compound	space group	system	functional	remark	result
wurtzite AlN co-doped with Zn (16.7% of cation sites) and Ti (16.7% of cation sites)	-	(0001) film, equibiaxial strain +1%, one SQS realization, cell contents Al32Zn8Ti8N48	r²SCAN+rVV10	-	mass density ρ 3.832 g/cm³; effective polar phonon frequency perpendicular to c 598 cm^-1; effective polar phonon frequency along the c axis 520 cm^-1
amorphous In-Ga-Zn-O (In:Ga:Zn = 5:1:3)	-	O atom (bonded to 2 In, 1 Ga and 1 Zn at 1.90 to 2.30 Å), defect-free, melt-quenched sample 3	r²SCAN with semicore states	such values missed their lab check; a learned potential made the glass	oxygen-17 quadrupolar coupling C_Q 2.06 MHz
[Pd(C3H4N2)(H2O)3]2+ = [Pd(C3H4N2)(OH)(H2O)2]+ + H+ (aqueous)	-	ligand, in any protonation state: pyrazole	ωB97M-V/SMD//B3LYP-D4 with 12 explicit outer waters	this method missed its lab check; the method's mean absolute error on like measurements is 1.6 log units	pK_a at 25 °C 2.6; ΔG°_rxn(25 °C) 15.1 kJ/mol
tetragonal germanium dioxide	-	C interstitial defect (C_i), ground-state configuration along the migration path	r2SCAN meta-GGA	not checked against measurements	lowest principal elastic dipole moment at charge +4 and EF = Ev (positive sign: defect expands the lattice) 12.4 eV; elastic dipole tensor, middle principal component, q = +4, EF at VBM, positive if the defect expands the lattice 18.1 eV; largest principal elastic dipole component, q = +4, Fermi level referenced to and set at the VBM (positive sign for lattice dilation) 35.2 eV
polar orthorhombic (Pca21) ZrO2 with Sn on 3.12% of the cation sites and uncompensated vacancies on 3.12% of the O sites	-	stress-free, one quasi-random Zr31SnO62 cell, uniform polarization reversal with the polar and spacer layers swapping roles	DFT (PBEsol)	not checked against measurements	polarization switching barrier 30.8 meV per formula unit; energy of the switched state referenced to the as-built state, dopants staying on the same sites -0.1 meV per formula unit; spontaneous polarization Ps (half the switched charge along c) 52.3 μC/cm2
Ga–Sb bond cleavage in Ga(OH)2(H2O)-SbH2 (a cluster model of GaSb) by HF in aqueous solution	-	3 further explicit waters, etchant at 1 mol/L, a second alternative to the lowest path found, a path on which the metal first binds the new group	r²SCAN-D4/SMD//B3LYP-D4	this method missed its lab check; the metal has fewer neighbors than in many solids, so may react far more easily than its film; the metal may hold too few waters; ωB97M-V's barriers on metals are below measured ones	ΔG‡ at 25 °C (maximum rise in G from the reactants or any prior minimum) 127.4 kJ/mol
amorphous In-Ga-Zn oxide (In:Ga:Zn = 4:2:3)	-	Zn atom (bonded to 4 O; 3.76 Å from the defect) at interstitial H (charge +1; as a hydroxyl; nearest metals Ga at 2.4 Å, In at 2.7 Å, Ga at 2.8 Å, In at 2.8 Å and In at 2.8 Å)	r2SCAN meta-GGA	such values missed their lab check; a learned potential made the glass	⁶⁷Zn quadrupolar coupling constant C_Q -22.1 MHz; electric-field-gradient (EFG) asymmetry η 0.76
Σ41 (443)[1-10] symmetric tilt grain boundary in CsCl-type RuAl	-	-	RPBE	not checked against measurements	grain boundary energy 1.340 J m⁻²
beta-silicon nitride	-	Pt interstitial defect (Pt_i), net charge +1, spin state S = 1/2, defect symmetry ~Ci	HSE06 hybrid DFT	-	total net spin on nitrogen atoms 0.29 electrons; total net spin on platinum atoms 0.70 electrons; total net spin on silicon atoms 0.00 electrons
CaPtSb	Pnma	r2SCAN structure, axes b < a < c	HSE06 + Boltzmann transport with a constant mean free path	not checked against measurements	relative resistivity change in a transverse magnetic field (orbital effect, averaged over three axes, B times mean free path of 100 T nm) 1.8 %; relative resistivity change in a transverse magnetic field (orbital effect, averaged over three axes, B times mean free path of 1000 T nm) 45 %; orbital Δρ∥/ρ0 averaged over three axes at Bℓ = 100 T·nm 0.99 %; orbital Δρ∥/ρ0 averaged over three axes at Bℓ = 1000 T·nm 22 %
bare Cu(111) surface	-	reaction CoCp2 → Co(C5H5)* + C5H5* (CoCp2 = bis(cyclopentadienyl)cobalt) at a full inhibitor layer of aniline (bound by aniline → C6H6N* + ½ H2; 5.4 per nm²), cell footprint 1.48 nm², gas pressure set to 10 Pa	transition-state theory on rev-vdW-DF2//r²SCAN+rVV10	not checked against measurements; a surface atom is drawn up, over an unknown barrier; from a constrained structure, not a true saddle; the final products' energy is unknown; with estimated vibrations	log10(net TOF / s⁻¹) at 150 °C, without competing reactions -40.6; log10(net TOF / s⁻¹) at 250 °C, without competing reactions -32.8; log10(net TOF / s⁻¹) at 350 °C, without competing reactions -27.5
sapphire (alumina)	-	C-for-O substitution (CO), charge +1, spin 1/2, about C1 symmetry, nucleus: Al with 6 O at 1.83 to 1.97 Å, 2.92 Å from the atom with the most spin	HSE06 hybrid DFT	this charge is never the stable one; the isotropic part lacks core polarization	smallest-magnitude principal value of the ²⁷Al hyperfine tensor 13.7 MHz; principal ²⁷Al hyperfine coupling of second-largest magnitude 14.5 MHz; largest-magnitude principal component of A(²⁷Al) 18.8 MHz
FeF2⁻ formation by electron attachment to gas-phase FeF3 with loss of a neutral fluorine atom	-	-	CCSD(T)//ωB97X-D3(BJ)	not checked against measurements; spin-contaminated	thermochemical reaction threshold ΔE(0 K) 2.38 eV
hydroxylated m-ZrO2(-111) [4.5 bridging OH nm⁻²]	-	etch step *Zr + *OH + HI(g) → *Zr-I + H2O(g) (HI turning OH into H2O), A = 1.33 nm² per surface cell	RPBE//r²SCAN+rVV10	not checked against measurements; no saddle was found; the barrier from the intact adsorbed state is unknown	overall energy barrier, desorption included (largest energy rise from any state to any later state) 0.45 eV
GaN(0001) with NH2 and NH3 coadsorbed in a 3:1 ratio and occupying all top-layer Ga sites	-	band of the scissor of NH2 bonded to Ga (the 3rd highest in wavenumber of 4 such; 2 modes per cell), A_cell = 1.0 nm²	r²SCAN+rVV10	the slab has an unscreened polarization field	intensity-weighted band center in the harmonic approximation 1567 cm^-1; harmonic freq. (deuterated, H → D) 1147 cm^-1
substitutional tin impurity on a host site 4.0 Å below the stepped (321) face of molybdenum	-	-	rev-vdW-DF2	this method missed its lab check on pure metals	E_sub (Sn replacing Mo, solid α-Sn and solid Mo references) 0.72 eV